* IrAl2 (Cmcm, orthorhombic): DFT-r2SCAN (remark: metallic, and in good metals electrons carry most of the heat) ratio of bulk to shear moduli (K/G) 1.85, longitudinal wave speed c_L 5.89 km s⁻¹, transverse sound velocity 3.30 km s⁻¹, v_m 3.68 km s⁻¹, Debye temperature θ_D 443 K, amorphous limit of the lattice thermal conductivity 1.1 W/m-K
* Fe4Rh3Ir (Pmmm): DFT-r2SCAN E_form -0.2 eV atom⁻¹
* TlCrGeTe3 (P21/m, monoclinic): r²SCAN+rVV10 average QTAIM charge of Tl 0.49 e, average QTAIM charge of Cr 1.03 e, average QTAIM charge of Ge 0.29 e, average QTAIM charge of Te -0.61 e
* Ni6GaGe (P4/mmm, tetragonal): DFT-r2SCAN magnetic moment 0.2 Bohr magnetons per atom
* CeCuAs2 (P4/nmm, tetragonal): DFT-r2SCAN magnetic moment 0.2 Bohr magnetons per atom
* Pu3BiH3 (Pm-3n): DFT-r2SCAN average QTAIM charge of Pu 1.12 e, average QTAIM charge of Bi -1.42 e, average QTAIM charge of H -0.65 e
* Ca2Rh4PtB4 (Fmmm, orthorhombic): DFT-r2SCAN elastic constant C44 83.4 GPa, elastic constant C55 90.1 GPa, elastic constant C66 72.9 GPa
* Rb2Na2OsO6 (C2/m, monoclinic): DFT-r2SCAN energy separation between the two highest valence bands 0.05 eV
* Ca6ZnGa3 (P21/m): DFT-r2SCAN N_3d(E_F) of Ca in states/(eV·Ca atom) 0.29, N_3d(E_F) of Zn in states/(eV·Zn atom) 0.005, N_4s(E_F) of Ga in states/(eV·Ga atom) 0.031, N_4p(E_F) of Ga in states/(eV·Ga atom) 0.20
* HfZrPdAg (P4mm): DFT-r2SCAN resistivity–mean free path product along the worst axis 15.2 ×10⁻¹⁶ Ω m²
* C8H4Br6 (P21/c): DFT-HSE06 calculated minimum direct band gap 4.10 eV, calculated energy gap including spin-orbit interaction 4.08 eV
* Ra3Si6O9N4 (P3): DFT-r2SCAN mean atomic volume 15 Å3/atom
* C13H11BrN2O3S (P21): r²SCAN+rVV10 average QTAIM charge of C 0.11 e, average QTAIM charge of H 0.20 e, average QTAIM charge of O -1.34 e, average QTAIM charge of N -1.37 e, average QTAIM charge of S 3.20 e, average QTAIM charge of Br -0.09 e
* Sc3Ru2In3 (P-62m, hexagonal): DFT-r2SCAN CIE 1976 lightness 78, color coordinate a* 4, CIELAB b* (+ yellow, − blue) 3, chroma in the CIE L*a*b* colour space 5
* Hf3Ir2Ga3 (P-62m, hexagonal): DFT-r2SCAN mean atomic volume 18 Å3/atom
* Y4Sb2TeSe (P2/m): r²SCAN+rVV10 number of electrons in occupied 5s states per Te atom 1.6, occupied Te 5s band centre relative to E_F -12.90 eV, number of electrons in occupied 5p states per Te atom 4.5, occupied Te 5p band centre relative to E_F -4.57 eV, number of electrons in occupied 4p states per Se atom 4.7, occupied Se 4p band centre relative to E_F -4.90 eV
* Ti2SbS (R3m, rhombohedral): DFT-r2SCAN V_zz(Sb) -9.57 ×10²¹ V/m², antimony electric field gradient (EFG) asymmetry parameter 0.00, magnitude of C_Q(Sb) 126 MHz, position of the highest-frequency peak in the antimony NQR spectrum 37.7 MHz, V_zz(S) -0.85 ×10²¹ V/m², sulfur electric field gradient (EFG) asymmetry parameter 0.00
* Mg4Sn2Bi (P21/m, monoclinic): DFT-r2SCAN N_5s(E_F) of Sn in states/(eV·Sn atom) 0.046, N_5p(E_F) of Sn in states/(eV·Sn atom) 0.68, N_6s(E_F) of Bi in states/(eV·Bi atom) 0.024, N_6p(E_F) of Bi in states/(eV·Bi atom) 0.52
* InPO4 (Pnma, orthorhombic): DFT-r2SCAN n-type DOS effective mass 0.41 m_e, N_C (300 K) 6.7e+18 cm⁻³, energy distance from the lowest conduction band to the next 1.69 eV, m_h* 2.2 m_e, density-of-states mass m_d* for holes 6.9 m_e, effective density of states for holes at T = 300 K 4.5e+20 cm⁻³
* YVFe10Co (Imm2, orthorhombic): DFT-r2SCAN DOS(E_F) 0.47 per eV per atom
* Pb(OH)I (Pnma): GW (G0W0 from r²SCAN) calculated bandgap 4.4 eV
* PdCl3 (C2/c, monoclinic): DFT-HSE06 calculated minimum direct band gap 1.49 eV, calculated energy gap including spin-orbit interaction 1.34 eV
* NaBaMoN3 (C2/c, monoclinic): DFT-r2SCAN effective mass m_n* for electrons 20° away from the a axis 0.96 m_e, effective electron mass at 20° to the ab-plane normal 2.1 m_e, electron effective mass along the b axis 16 m_e
* C8H18O4S4 (C2/c, monoclinic): r²SCAN+rVV10 n-type DOS effective mass 11 m_e, N_C (300 K) 8.8e+20 cm⁻³, energy distance from the lowest conduction band to the next 0.00 eV, m_h* 20 m_e, density-of-states mass m_d* for holes 14 m_e, effective density of states for holes at T = 300 K 1.4e+21 cm⁻³